Computed values

Formula & Space group & Functional & Net moment [μB per atom] \\
\hline
Zr$_{6}$NiBi$_{2}$ & P$\bar{6}$2m & r²SCAN & 0.00 \\